DFT results

When an In atom (with a share of the trapped electrons; neighbours O at 2.15, 2.15, 2.15 and 2.47 Å; nearest metal In at 2.75 Å; 2.03 Å from the defect) at an O vacancy (charge 0; the missing O was bonded to 2 In and 1 Ga; nearest metals In at 1.5 Å, In at 2.0 Å, Ga at 2.9 Å, Ga at 3.2 Å and In at 3.2 Å) in a-InGaZnO4 (low density, 5.53 g/cc) is calculated with HSE06 ΔSCF on r²SCAN geometries (remark: not checked against measurements; a learned potential made the glass), the In 3d XPS binding energy shift vs. the mean over In atoms in the defect-free film is -0.23 eV.
We ran transition-state theory on optB88-vdW//r²SCAN+rVV10 on MoO2Cl2 adsorbed on a full inhibitor layer of acetylacetone (enol) (bound by Hacac → C5H7O2* + ½ H2; 3.3 per nm²) on bare molybdenum(110) (surface cell area 1.54 nm², p = 10 Pa) (remark: not checked against measurements; the adsorbed precursor is ionized, so this holds only at about one per cell; with estimated vibrations) and found that its log10 θ_mol,eq (fractional, non-reactive) at 400 °C is -7.1.
When CH3CHO(ads) → CH3CO(ads) + H(ads) on Ni-terminated δ-Ni2Si(100) (axes b < a < c) is calculated with rev-vdW-DF2 (remark: not checked against measurements), the reaction energy with each species adsorbed separately is -0.23 eV.
We ran r²SCAN+rVV10 on the reaction Al (adatom) + Si (top layer) → Al (top layer) + Si (adatom) (an adatom's exchange into the top layer) on clean Si(001)-2×1 at an in-plane strain of +3.0% (2.51 nm² slab cell) (remark: not checked against measurements; a bare dimer is flat rather than buckled in some state; its electronic state is in doubt; on this stretched face a flat dimer may be lower) and found that its E_rxn is 0.06 eV.
When a substitutional Au impurity at the Ga site in wurtzite gallium mononitride in P63mc, hexagonal (1 × 10^20 defects per cm^3, each with charge +1 and 3 unpaired electrons, no phonon scattering by free carriers) is calculated with PBEsol (partly with r²SCAN force constants) + T-matrix and Boltzmann transport (remark: the same calculation in r2SCAN missed its lab check on dopants that give free carriers; the defect's scattering is probably a little low; leaves out scattering by the defect's spin or reorientation; from a small supercell, whose images affect the defect strongly), the average inverse relaxation time for phonon-defect scattering at 1 THz is 0.40 ns⁻¹, the average inverse relaxation time for phonon-defect scattering at 1.5 THz is 6.1 ns⁻¹, the average inverse relaxation time for phonon-defect scattering at 2 THz is 280 ns⁻¹, the average inverse relaxation time for phonon-defect scattering at 3 THz is 37 ns⁻¹, the average inverse relaxation time for phonon-defect scattering at 4 THz is 37 ns⁻¹ and the average inverse relaxation time for phonon-defect scattering at 6 THz is 55 ns⁻¹.
When gaseous WCl3(NH2)⁺ (doublet, cation of: amidotrichlorotungsten) is calculated with ωB97X-D3(BJ), the length of the shortest bond between central W and ligand Cl is 2.188 Å, the longest center-to-ligand W–Cl distance is 2.194 Å, the W–N separation is 1.864 Å, the smallest Cl–W–Cl valence angle is 110 °, the maximum bond angle θ(Cl-W-Cl) is 117 ° and the chlorine–tungsten–nitrogen angle is 106 °.
We ran r²SCAN+rVV10//rev-vdW-DF2 on the dissociation of cyclo[CH(CH3)CH2CH2CH2CH2]* into cyclo[C(CH3)CH2CH2CH2CH2]* and H* on the Si-terminated PtSi(011) surface (axes b < a < c) (remark: not checked against measurements) and found that its reaction energy with each species adsorbed separately is -1.29 eV.
When the reaction Al(N(CH3)2)3F* → Al(N(CH3)2)3* + F* on Al-terminated γ-TiAl(110) is calculated with harmonic transition-state theory on RPBE//rev-vdW-DF2, the log10 of the rate constant of the forward reaction in s⁻¹ at 200 °C is 8.6, the log10 of the rate constant of the forward reaction in s⁻¹ at 300 °C is 9.5, the log10 of the rate constant of the forward reaction in s⁻¹ at 400 °C is 10.2 and the log10 kb (s⁻¹ per site, unit coverages) at 300 °C is 9.1.
We ran transition-state theory on rev-vdW-DF2//r²SCAN+rVV10 on the etch step *RhCl + *Cl → RhCl2(g) (the Rh is an adatom, and takes Cl from the terrace) on Rh(111) with 1.0 Cl per nm² on its terrace (0.99 nm² cell) (remark: not checked against measurements; a higher saddle may lie on the way; its electronic state is in doubt; r2SCAN+rVV10's magnetism here may be an artefact; the products lie above the transition state) and found that its log10 of the rate coefficient for barrier crossing in s⁻¹ at 25 °C is 11.1, its log10 of the rate coefficient for barrier crossing in s⁻¹ at 250 °C is 11.8 and its log10 of the rate coefficient for barrier crossing in s⁻¹ at 600 °C is 12.1.
When gaseous PtOCl (name: chlorooxoplatinum) is calculated with binary-encounter-Bethe (BEB) theory on Hartree-Fock orbitals with an ωB97M-V threshold (remark: not checked against measurements; its ionization threshold is unsure; Hartree-Fock's electronic state may differ from DFT's; a ground state's spin is unsure; spin-contaminated), the electron-impact total ionization cross section (TICS) at 100 eV is 9.16 Å², the electron-impact total ionization cross section (TICS) at 200 eV is 7.59 Å², the electron-impact total ionization cross section (TICS) at 500 eV is 4.63 Å² and the electron-impact total ionization cross section (TICS) at 1000 eV is 2.85 Å².
When an ordered monolayer of the phosphonic acid C6H7O3P (R-PO(OH)2 → RPO3H* + H*, R = phenyl, H* on a surface anion) on bare monoclinic HfO2(-111) (4.58 molecules per nm², 2 per cell) is calculated with BEEF-vdW on rev-vdW-DF2 geometries (remark: this kind of calculation missed its lab check; such changes were mostly too negative; a proton has passed between the heads, so the equation gives their average form), the vacuum level shift ΔE_vac on coating, excluding band bending is -1.48 eV.
We ran HSE on a regular Si-Si bond with added S near the interface of nitrided SiO2 on Si(001) (located in Si, interface 1 at a distance of 1.2 Å) (remark: one site in one model; not checked against measurements) and found that its passivation reaction energy (negative if exothermic) exchanging atoms with orthorhombic S8 (Fermi level at mid-gap of Si) is -0.36 eV and its passivation reaction energy (negative if exothermic) from H2S, releasing H2 (Fermi level at mid-gap of Si) is 0.07 eV.